crystal & case & functional & remark & shortest Zn–O bond length [Å] & longest Zn-O bond distance [Å] & interatomic distance of the Zn-Cl bond (substrate to adsorbate) [Å] \\
\hline
bare, unpassivated amorphous InGaZnO4 & surface Zn atom (bonded to 3 O, and to Cl of the adsorbate; 1.7 Å below the adsorbate-free surface's top heavy atom) beside intact adsorbed SiMe3Cl, coverage 0.86 × 10¹⁴ cm⁻² & r²SCAN+rVV10 & one small patch, and a learned potential made the glass; at best metastable, as a reacted form is lower & 1.89 & 2.00 & 2.39 \\